Simulation summary

Crystal	System	Method	Remark	Stable charge across the gap of amorphous InGaZn4O7 [e]
interstitial Zn near the a-HfO2/a-InGaZn4O7 interface	3.9 Å into the amorphous InGaZn4O7 from interface 2, bonded to 4 O at charge +2	HSE06	one site in one model; shallow levels aren't counted; the defect moves or rebonds away from this site	2
Si substituting for Al near the a-Al2O3/a-InGaZn4O7 interface	within a-Al2O3, 2.0 Å beyond interface 1, first shell of 4 O	HSE06	one site in one model; shallow levels aren't counted	1